With AMSET without the carriers' screening of phonons (r2SCAN's bands fitted to HSE06's, with spin-orbit coupling), we obtain for chalcopyrite copper gallium sulfide [I-42d] a μ<sub>n</sub> at 600 K from AMSET of 156 cm²/Vs, an AMSET power factor at 600 K and optimal electron doping of 6.2 μW/(cm K²), a Seebeck coefficient calculated with AMSET at 600 K and an electron concentration of 10¹⁹ cm⁻³ of -191 uV/K, a maximum n-type thermoelectric figure of merit at 600 K for an assumed κ<sub>L</sub> of 0.30, an AMSET electron mobility along the second-best axis at 600 K of 152 cm²/Vs and a Fröhlich scattering rate for electrons in the pristine material at 600 K of 46.7 per ps.

With AMSET without the carriers' screening of phonons (r2SCAN's bands fitted to HSE06's, with spin-orbit coupling), we obtain for Cd<sub>3</sub>Te<sub>2</sub>S [Cc] (temperature: 600, bands: hse06, carriers: electrons, doping: 19) a μ<sub>n</sub> at 600 K from AMSET of 166 cm²/Vs, an AMSET electron mobility along the second-best axis at 600 K of 168 cm²/Vs, a polar optical phonon (POP) fraction of intrinsic electron scattering at 600 K of 97 %, a Fröhlich scattering rate for electrons in the pristine material at 600 K of 77.1 per ps, an electron drift mobility μ computed using AMSET at a carrier density of 10¹⁹ cm⁻³ and 600 K of 123 cm²/Vs and an electrical conductivity at an electron concentration of 10¹⁹ cm⁻³ and 600 K (AMSET) of 198 S/cm.

With AMSET, without screening, in r2SCAN with spin-orbit coupling, we obtain for Al2Te2Se [Cc] (temperature: 600, carriers: electrons, doping: 19) a μ<sub>n</sub> at 600 K from AMSET of 15 cm²/Vs, a Seebeck coefficient calculated with AMSET at 600 K and an electron concentration of 10¹⁹ cm⁻³ of -510 uV/K and an AMSET power factor at 600 K and optimal electron doping of 28.1 μW/(cm K²).

With AMSET without the carriers' screening of phonons (r2SCAN's bands fitted to HSE06's, with spin-orbit coupling), we obtain for zinc-blende ZnS [F-43m] a μ<sub>n</sub> at 600 K from AMSET of 83 cm²/Vs, an AMSET power factor at 600 K and optimal electron doping of 3.8 μW/(cm K²), a Seebeck coefficient calculated with AMSET at 600 K and an electron concentration of 10¹⁹ cm⁻³ of -191 uV/K, a maximum n-type thermoelectric figure of merit at 600 K for an assumed κ<sub>L</sub> of 0.19, an AMSET electron mobility along the second-best axis at 600 K of 83 cm²/Vs and a Fröhlich scattering rate for electrons in the pristine material at 600 K of 91.4 per ps.

With AMSET without the carriers' screening of phonons (r2SCAN's bands fitted to HSE06's, with spin-orbit coupling), we obtain for chalcopyrite magnesium silicon arsenide a μ<sub>n</sub> at 600 K from AMSET of 113 cm²/Vs, an AMSET power factor at 600 K and optimal electron doping of 22.1 μW/(cm K²), a Seebeck coefficient calculated with AMSET at 600 K and an electron concentration of 10¹⁹ cm⁻³ of -265 uV/K, a maximum n-type thermoelectric figure of merit at 600 K for an assumed κ<sub>L</sub> of 0.48, an AMSET electron mobility along the second-best axis at 600 K of 116 cm²/Vs and a Fröhlich scattering rate for electrons in the pristine material at 600 K of 40.3 per ps.

With AMSET without the carriers' screening of phonons (r2SCAN's bands fitted to HSE06's, with spin-orbit coupling), we obtain for Cu2HgSiS4 [Pmn21] a μ<sub>n</sub> at 600 K from AMSET of 59 cm²/Vs, an AMSET power factor at 600 K and optimal electron doping of 4.1 μW/(cm K²), a Seebeck coefficient calculated with AMSET at 600 K and an electron concentration of 10¹⁹ cm⁻³ of -216 uV/K, a maximum n-type thermoelectric figure of merit at 600 K for an assumed κ<sub>L</sub> of 0.21, an AMSET electron mobility along the second-best axis at 600 K of 61 cm²/Vs and a Fröhlich scattering rate for electrons in the pristine material at 600 K of 102.4 per ps.